| compound | space group | system | theory | remark | result |
|---|---|---|---|---|---|
| diamond cubic Si | - | (001) surface, d_slab = 9.5 Å, hydrogen termination | PET-OMat-S (machine-learned potential) | - | excess energy per unit surface area vs. the bulk and free H2 molecules 0.384 J m⁻² |
| ordered GeS0.5Te0.5 | Cm | (010) surface, 4.0 Å thick | PBE0@PBE | - | electron affinity 3.37 eV |
| CaAg | Cmcm | (001) surface, 4.6 Å thick | r²SCAN | - | DOS within ~0.2 eV of EF 0.353 states/eV per atom |
| MnRh2O4 | Fd-3m | neutral rhodium-on-manganese antisite, supercell of 28 atoms | LDA+U | - | net magnetic moment of the simulation cell (spin only) 2 μ_B; highest spin moment of any atom 4.523 μ_B |
| ordered PbZr0.5Ti0.5O3 | Pm | neutral titanium interstitial, relative to the pure elements, supercell of 30 atoms | GGA-PBE | doubtful: it includes the strain energy of another functional's geometry | E_f 2.24 eV |
| In2AlSbAs2 | P3m1 | (11-20) surface, 4.4 Å thick | HSE | - | computed bandgap 2.17 eV |
| TiS2 | P-3m1 | phosphorus substitutional on sulfur, 1-in-18 replacement | PBE+D3(BJ) | - | cell parameter a 3.358 Å; length of lattice vector c 5.442 Å; average bond length at the dopant site (3 nearest neighbors) 2.437 Å; volumetric strain based on volume per atom -1.360 % |
| CdPbSSe | R3m | (11-20) surface, 8.1 Å thick | GGA-PBE | - | E_surf 0.34 J m⁻² |